First-principles data

compound  system  theory  remark  ¹⁷O quadrupole coupling constant (C_Q) [MHz]
melt-quenched amorphous InGaZnO4 (quench rate 270 K/ps)  O atom (bonded to 1 In, 1 Ga and 2 Zn; 2.70 Å from the defect) at an O vacancy holding one H (charge -1; as H on metal; the missing O was bonded to 2 In and 2 Zn; nearest metals Zn at 1.8 Å, In at 2.1 Å, Zn at 2.1 Å, In at 2.4 Å and Ga at 3.3 Å)  HSE06 on r2SCAN geometries  such values missed their lab check; a learned potential made the glass; it may ionize in a larger cell; metals trap two of the electrons, and in HSE06 such forms are almost never as stable as charge +1  4.89